First-principles data

When CsAuGe2Cl6 (space group Pa-3, no. 205) (window: 120 400) is calculated with r2SCAN, the differential Raman cross-section per unit volume of the most intense peak between 120 and 400 cm⁻¹ is 393.1 10⁻⁹ per cm and steradian, the combined scattering efficiency of all Raman peaks from 120 to 400 cm⁻¹ (longitudinal optical phonons omitted) is 1072.2 10⁻⁹ per cm and steradian, the area of the dominant Raman band in the 120–400 cm⁻¹ window normalised to the whole-spectrum area is 21 % and the maximum zone-center phonon frequency without the nonanalytic correction is 387 cm^-1.